HfO4Zr [Pc], silicon atom occupying a hafnium lattice site (Si_Hf), μ_tot(q = +1) = 1 μB, μ_tot(q = 0) = 0 μB / DD-r2SCAN (remark: it has rearranged away from the named sites) / mass-weighted displacement ΔQ between the charge states (+1/0) 3.54 amu^½ Å / largest displacement of an atom between the charge states (+1/0) 0.34 Å
β-Si3N4 (0001) facet functionalized with NH2 at 6.0/nm² and NH at 6.0/nm², O atom (in a molecule with no bond to the surface; bonded to C and Si; one of 3 alike) of intact adsorbed Si(nPr)(OMe)3, adsorbed at an areal density of 0.67/nm² / PBEsol ΔSCF on r2SCAN+rVV10 geometries (remark: not checked against measurements) / core-level O 1s binding-energy shift (relative to O bonded to C and Si in gaseous Si(nPr)(OMe)3) -0.45 eV
the gas-phase oxidative addition Rh(CH2CHCH2)(CO)2 + SiHCl3 → RhH(CH2CHCH2)(SiCl3)(CO)2 / ωB97M-V//ωB97X-D3(BJ) (remark: this method missed its lab check on activation energies) / activation enthalpy at 298 K (from separated reactants, singlet path) -1.6 kJ/mol
an O vacancy with added 2 H near the interface of Al2O3 on Ga-terminated GaAs(001), 0.1 Å into the amorphous Al2O3 from interface 1, the upper cation-terminated (001) face of GaAs against Al2O3 / hybrid DFT (HSE06) (remark: one site in one model; a metastable level; the passivant doesn't stay bonded at the defect; includes a wider rearrangement of the stack; this method missed its lab check) / transition level above valence band of GaAs (+4/+3) 0.56 eV / transition level above valence band of GaAs (+3/+2) 0.18 eV
cubic rocksalt (B1) Zn0.67Mg0.33O doped with zirconium on 2.08% of the cation sites, charge-balanced by vacancies on 2.08% of the cation sites, cell and ions relaxed to zero stress, single Zn30Mg16ZrO48 SQS cell / r2SCAN+rVV10 / volume per cation site 19.11 Å³
bare TiN(100), one impact of a neutral 35 eV Ar atom, incident along the normal, aimed at a point 0.1 Å from the highest atom, which is N, on a line that passes 0.10 Å from N at the top and 0.10 Å from Ti 2.2 Å below the top, slab at 0 K, at the moment of the greatest force on the projectile / DFT (r2SCAN) (remark: not checked against measurements; one trajectory, not a mean) / potential energy (relative to the slab at rest and the projectile far away) 17.77 eV
Si-centred dangling bond with O₂Si back-bonds near the interface of SiO2 grown on Si(111), 1.4 Å into the amorphous SiO2 from interface 1, total charge 0, reaction: Si• + HCl → Si-Cl + H / RPBE (remark: one path at one site in one model; the released atom ends up bonded, not free; not checked against measurements) / energy of the final state relative to the neutral dangling bond alone and HCl in the gas -0.14 eV
monoclinic HfO2 [P21/c], Nb on Hf's site next to Y on Hf's site, charge -1, spin 1/2, about C1 symmetry, nucleus: Nb with 7 O at 2.00 to 2.26 Å, part of the defect and with the most spin / r2SCAN on HSE06 geometries (remark: transition-metal guests' couplings missed their lab check; the orbital term is left out, and may be large; in a test radical the isotropic part was over 25% off the all-electron value) / axial ⁹³Nb hyperfine coupling b (A∥ = a + 2b) -87.2 MHz
anatase TiO2 with 1 In for Ti and 1 V for Ti in 16 formula units, lowest arrangement found, stress-free, space group P1, the ideal anatase cell's axes a ≤ b, single domain at 0 K and fixed strain / r2SCAN+rVV10 with PBEsol's Born charges and ε∞ (remark: this method missed its lab check; the cell is polar, so this may be a frozen ferroelectric's response) / mean static permittivity 56.4 / static permittivity along a 92.8 / static permittivity along b 47.7 / static permittivity along c 28.8
tetragonal SrTiO3 [I4/mcm], Ni on Ti's site, charge -2, spin 1, about C4h symmetry, nucleus: Ni with 6 O at 2.04 Å, part of the defect and with the most spin / hybrid DFT (HSE06) (remark: transition-metal guests' couplings missed their lab check; some of the distortion may be the host's own; the orbital term is left out, and may be large) / axial ⁶¹Ni hyperfine coupling b (A∥ = a + 2b) -0.02 MHz
OH-terminated α-Al2O3(0001) with 15.3 bridging OH nm⁻², band of the O-H stretch of OH bonded to two Al (the higher in wavenumber of 2 such; 2 modes per cell) at the reacting site before the step O-H* + Ru(EtCp)2 → O-Ru(EtCp)* + EtCpH, 1.4 nm² supercell / DFT-PBEsol / mean length of the stretching bonds 0.968 Å
monoclinic As2Se3 [C2/m], niobium atom occupying an arsenic lattice site (Nb_As), 4i site, CN = 6 (Se), mean d = 2.68 Å / DD-RSH-CAM (remark: a charge may not be stable; this method missed its lab check on levels) / emission width at 300 K (hole capture at charge +1) 0.26 eV
Se-doped BAs (F-43m, 5.7×10²⁰ cm⁻³, 1.56% of As sites substituted), periodic dopants in the neutral charge state, lattice vectors of the r2SCAN-relaxed undoped host, spin-orbit effects omitted / HSE06 on r2SCAN geometries (remark: this method missed its lab check) / optical effective mass (undoped host with as many electrons in rigid bands) 0.325 m_e / unscreened plasma energy (undoped host with as many electrons in rigid bands) 1.56 eV
gallium zinc oxide (amorphous, 1 Ga per 1 Zn), Ga atom (bonded to 4 O at 1.82 to 1.87 Å), sample 7, generated by quenching, no defect introduced / LAK on r2SCAN geometries (remark: such values missed their lab check; a learned potential made the glass) / quadrupole coupling C_Q of ⁷¹Ga 8.8 MHz
wz-CdS (P6_3mc) with I substituting on 6.25% of the S sites, 1.2×10²¹ cm⁻³, neutral dopants in a periodic supercell, lattice constants fixed at the undoped r2SCAN+rVV10 values, without SOC / LAK on r2SCAN geometries (remark: the same calculation in HSE06 missed its lab check) / optical effective mass along c (undoped host with as many electrons in rigid bands) 0.490 m_e / optical effective mass perpendicular to c (undoped host with as many electrons in rigid bands) 0.518 m_e
cubic AlGa3P4 [P-43m], vanadium atom occupying an aluminum lattice site, chemically ordered alloy / DFT (r2SCAN) / unpaired electrons (charge +1) 1 / unpaired electrons (charge 0) 2 / unpaired electrons (charge -1) 3 / local moment on the V atom (charge +1, in its PAW sphere) 1.14 μB / local moment on the V atom (charge 0, in its PAW sphere) 1.84 μB / local moment on the V atom (charge -1, in its PAW sphere) 2.26 μB
amorphous Ga-Zn oxide (Ga:Zn = 1:2), O atom (bonded to 3 Ga; 3.14 Å from the defect) at an O vacancy holding one H (charge -1; as H on metal; the missing O was bonded to 2 Ga and 1 Zn; nearest metals Zn at 1.8 Å, Ga at 1.9 Å, Ga at 2.1 Å, Zn at 2.7 Å and Ga at 3.4 Å) / HSE06 on r2SCAN geometries (remark: such values missed their lab check; a learned potential made the glass; metals trap two of the electrons, and in HSE06 such forms are almost never as stable as charge +1) / quadrupole coupling C_Q of ¹⁷O 5.54 MHz
gaseous TiBr2Cl2 / ωB97X-D3(BJ) / dipole moment 0.20 D
AsGa, silicon–hydrogen defect pair (Si_Ga–H_i), charge +1, spin 1/2, about C3v symmetry, nucleus: H with 1 Si at 1.54 Å and 1 As at 1.86 Å, part of the defect, 1.86 Å from the atom with the most spin / hybrid DFT (HSE06) (remark: this charge is never the stable one) / isotropic ¹H hyperfine coupling a -42.0 MHz / axial ¹H hyperfine coupling b (A∥ = a + 2b) 21.8 MHz / net spin on the atom (in its Voronoi cell) 0.136 electrons / net s spin on the atom (in its PAW sphere) -0.010 electrons / net p spin on the atom (in its PAW sphere) 0.012 electrons
orthorhombic LiRh3 [Imm2] / TASK (remark: not checked against measurements) / ballistic conductance per area (across the (111) plane) 1.32 ×10¹⁵ S/m² / ballistic conductance per area (mean over all planes) 1.16 ×10¹⁵ S/m²
amorphous Ga2O3, Ga atom (bonded to 6 O; 3.90 Å from the defect) at interstitial H (charge -1; as H on metal; nearest metals Ga at 1.5 Å, Ga at 2.6 Å, Ga at 2.6 Å, Ga at 2.7 Å and Ga at 3.4 Å) / DFT (r2SCAN) (remark: not checked against measurements; a learned potential made the glass; usually not the lowest form at this charge; without the cell's charged background, about 0.2 eV higher per unit of positive charge; with the core hole its sign may differ) / initial-state Ga 1s binding-energy shift (relative to its element's mean in the defect-free film) -0.41 eV / initial-state Ga 1s binding-energy shift (relative to the same atom without the defect) -0.05 eV
H-terminated Si(100)-(2×1) (one H per dimer atom), band of the C-C stretch of CH2 bonded to C and Si (mixed with the rock of CH3 bonded to C; C-C stretch of CH3 bonded to C; one mode per cell) at the reacting site after the step Si-H* + Si(nPr)(OMe)3 → Si-Si(nPr)(OMe)2* + MeOH, 1.2 nm² supercell / rev-vdW-DF2 (remark: not checked against measurements; the product may have lower forms) / infrared intensity (per cell, field normal to the surface) 1.3 km/mol
monoclinic Al7N8Sc [Cm], potassium atom occupying an aluminum lattice site (K_Al), alloy with ordered site occupancy, 2a crystallographic site with 4 adjacent nitrogen atoms, 1.91 Å away on average / DD-RSH-CAM / distance from the K atom to its nearest neighbour, N (charge +2) 2.36 Å / displacement of the K atom from the lattice site (charge +2) 0.06 Å / distance from the K atom to its nearest neighbour, N (charge +1) 2.36 Å / displacement of the K atom from the lattice site (charge +1) 0.06 Å / distance from the K atom to its nearest neighbour, N (charge 0) 2.35 Å / displacement of the K atom from the lattice site (charge 0) 0.18 Å
reaction Ru(EtCp)2* + O* → Ru(cyclo[C(CH2CH3)CCHCHCH])(EtCp)* + OH* on Ru(10-15) precovered with 5.9 O per nm², 1.69 nm² surface supercell / rev-vdW-DF2 (remark: the search may have missed a lower arrangement of the layer) / C-H distance in the transition state (breaking bond) 1.40 Å / H-O distance in the transition state (forming bond) 1.35 Å / magnitude of the transition state's imaginary frequency (rigid slab) 1560 cm-1 / net Bader charge on the adsorbate in the transition state -0.70 e / zero-point correction to the forward barrier -0.11 eV
pre-reaction complex of the gas-phase ligand exchange SnCl2 + SiH2Cl2 → SnHCl + SiHCl3, singlet spin state / ωB97M-V//ωB97X-D3(BJ) (remark: not checked against measurements) / enthalpy at 298 K relative to the separated reactants -28.4 kJ/mol
Ge-doped InAlP2 (P-4m2, 1.4×10²¹ cm⁻³, 12.5% of Al sites substituted), ordered alloy supercell, periodic charge-neutral doping, pristine r2SCAN lattice constants, SOC not included / DFT (r2SCAN) (remark: not checked against measurements; a negative gap means that bands overlap) / calculated gap between the doped cell's filled and empty bands (at the sampled k-points) -0.147 eV
cubic O3Y2, aluminum–nitrogen defect pair (Al_Y–N_O), ground-state structure at each charge state q / DD-r2SCAN (remark: not checked against measurements) / relaxation volume (charge -1, Fermi level at the valence band top) -9.9 Å³ / relaxation volume (charge -1, Fermi level at the conduction band bottom) -14.6 Å³ / slope of the formation energy with tensile biaxial strain in the (001) plane (charge -1, Fermi level at the valence band top, minimum over orientations) 61 meV/% / slope of the formation energy with tensile biaxial strain in the (001) plane (charge -1, Fermi level at the valence band top, maximum over orientations) 115 meV/% / slope of the formation energy with tensile strain under uniaxial stress along [110] (charge -1, Fermi level at the valence band top, minimum over orientations) 4 meV/% / slope of the formation energy with tensile strain under uniaxial stress along [110] (charge -1, Fermi level at the valence band top, maximum over orientations) 51 meV/%
Si vacancy near the interface of a HfO2/SiO2 bilayer on Si0.75Ge0.25(001) strained to match Si, 1.6 Å into the Si0.75Ge0.25 from interface 4, the lower (001) face of Si0.75Ge0.25 against SiO2, at a site bonded to 4 Si, Fermi level at the VBM of Si0.75Ge0.25, against Si / DFT (r2SCAN) (remark: one site in one model; includes a wider rearrangement of the stack; not checked against measurements) / formation energy (charge -1) 2.63 eV / formation energy (charge -2) 3.33 eV
C [Fd-3m], Tc on C's site, charge +1, spin 1, about Td symmetry, nucleus: C with 4 C at 1.53 to 1.55 Å, 4.39 Å from the atom with the most spin, mean of 12 alike / hybrid DFT (HSE06) / principal ¹³C hyperfine value (smallest in size) 0.00 MHz / principal ¹³C hyperfine value (middle in size) 0.03 MHz / principal ¹³C hyperfine value (largest in size) 0.68 MHz / core-polarization part of the isotropic ¹³C hyperfine coupling 0.01 MHz
Si0.5Ge0.5(100)-(2×1), with one H on each dimer atom, band of the umbrella of CH3 bonded to N (3 modes per cell) at the reacting site after the step Si-H* + Hf(NEtMe)4 → Si-Hf(NEtMe)3* + HNEtMe, 1.2 nm² cell / DFT-PBEsol (remark: one random arrangement of the alloy; the product may have lower forms) / harmonic wavenumber (intensity-weighted mean) 1372 cm-1
cubic BN [F-43m], hydrogen–hydrogen defect pair (H_i–H_i), charge 0, C3v symmetry, atom: the defect's H nearest to N, with 1 N and 1 B as neighbours / DFT (r2SCAN) / single-atom (Einstein) wavenumber (stiffest axis, with all other atoms held) 3723 cm-1 / single-atom (Einstein) wavenumber (middle axis, with all other atoms held) 791 cm-1 / single-atom (Einstein) wavenumber (softest axis, with all other atoms held) 759 cm-1
adsorbate-free CoSi2(111) cut to expose an intact Si-Co-Si sandwich layer, Cl atom (bonded to W) of intact adsorbed WOCl4, adsorbed at an areal density of 0.91/nm² / r2SCAN+rVV10 (remark: partly dissociated, with a bond stretched by over 18%; at best metastable, as a reacted form is lower) / bond length Cl-W 2.30 Å / height above the adsorbate-free surface's top heavy atom 4.1 Å